Within DFT-r2SCAN, Ti₂TaNb₈(100) (C2/m, No. 12) (11.6 Å slab) is found to have an E_vac − EF of 3.47 eV.
Within vdW-DF, Ir2Pt (Cmcm) (remark: doubtful: it includes the strain energy of another functional's geometry) is found to have a ΔEf of 0.12 eV/atom.
uranous-uranic oxide (Cmmm, No. 65) was studied in DFT-r2SCAN, where its ΔEf equals -3.43 eV/atom. In the lab, U3O8 (Amm2) shows a formation enthalpy of -3536 kJ/mol (298 K, combustion calorimetry).
Within DFT-HSE06, ZrRhAs (P6̄2m, No. 189) is found to have an electronic DOS in a window of about ±0.2 eV centered on the Fermi energy of 0.285 states/eV per atom.
Within DFT-r2SCAN, CoFe (P-6m2) is found to have a cell parameter a of 2.469 Å and a lattice parameter c of 4.309 Å.
NbRh₄Al₅ (P4/mmm, No. 123) was studied in DFT-PBEsol, where its volume per atom equals 13.8 Å3/atom.
Within AM05, Ca₄AsP₇ (Cm, No. 8) (remark: doubtful: it includes the strain energy of another functional's geometry) is found to have a ΔEf of -0.75 eV/atom.
Within DFT-r2SCAN, the (10-10) surface of ScTiSnN (P63mc) (13.7 Å film) is found to have an E_vac − EF of 3.49 eV.